| formula | symmetry | method | remark | result |
|---|---|---|---|---|
| Ti3P | No. 82 | r²SCAN | - | V/N 15.3 Å³/atom |
| Im-3m Fe(110) on Pnma YScO3(001) | - | r²SCAN+rVV10 with HSE06 band edges | this method failed a lab check: a barrier's change between two metals on one substrate | ΦBn 2.10 eV; ΦBp 4.20 eV |
| face-centered cubic Pd(100) deposited on cubic CaS(100) | - | r²SCAN+rVV10 | - | minimum interfacial distance 2.45 Å; interface dipole potential 1.76 eV |
| orthorhombic CaAg(001) deposited on cubic NaF(100) | - | r²SCAN+rVV10 | - | minimum interfacial distance 2.33 Å; interface dipole potential 2.10 eV |
| cubic SrF2(110)/orthorhombic Sr2Nb2O7(010), fit 2 | - | r²SCAN+rVV10 with HSE06 band edges | - | valence band offset ΔEv (positive if lower in the substrate) -1.87 eV; conduction band offset ΔEc (positive if lower in the substrate) 3.15 eV |
| Na on InAlP2(001) | - | r²SCAN | - | interface energy E_int -0.391 J/m^2 |
| ScInTeO6 | P321 | r²SCAN+rVV10 | - | K0 172 GPa |
| cubic GaSb(110) deposited on tetragonal CdZnTe2(112) [zincblende (110)] | - | r²SCAN+rVV10 | - | separation work 1.00 J/m^2; minimum interfacial distance 2.63 Å; interface dipole potential -0.0367 eV |
| tetragonal MgF2(100) deposited on trigonal BeF2(10-10) | - | r²SCAN+rVV10 | - | minimum interfacial distance 1.58 Å |
| film of HfSi on GaP(110) | - | r²SCAN | - | interface energy E_int 0.290 J/m^2 |
| Os(0001) coating on Ta2C(01−11) | - | r²SCAN+rVV10 | - | ideal work of separation (W_sep) 4.78 J/m^2; work of adhesion (limited to the metal's work of cohesion) 4.78 J/m^2; wetting angle θ 71.9 degrees; interfacial separation 2.22 Å |
| monolayer GaTe on a TiS2 electrode | - | r²SCAN+rVV10 | - | unrelaxed separation energy per unit area 0.248 J/m^2; interfacial spacing 3.46 Å; WF of the contact 5.93 eV; vacuum-level shift ΔE_vac upon sheet adsorption -0.669 eV |
| face-centered cubic Rh(111)/trigonal SiO2(10-10) contact | - | r²SCAN+rVV10 with HSE06 band edges | this method failed a lab check: a barrier's change between two metals on one substrate | ΦBn 3.98 eV; ΦBp 3.88 eV |
| GaSb0.5As0.5/Ga0.5In0.5As heterostructure grown on InP(001) | - | HSE06 with spin–orbit coupling | - | conduction band offset ΔEc (positive if lower in the first layer) -0.448 eV; valence band offset ΔEv (positive if lower in the second layer) 0.359 eV; computed energy gap of the first layer 0.741 eV; computed energy gap of the second layer 0.652 eV |
| P42/mnm SnO2(100) on Fm-3m BaTe(100) | - | r²SCAN+rVV10 | - | separation work 0.973 J/m^2; minimum interfacial distance 2.47 Å; interface dipole potential 2.41 eV |
| amorphous Al0.7Y0.3O0.91N0.39 on 4H-SiC | - | r²SCAN with hybrid band edges | a learned potential made the glass; this method failed a lab check: barrier for electrons | conduction band offset ΔEc (positive if lower in the semiconductor) 0.515 eV |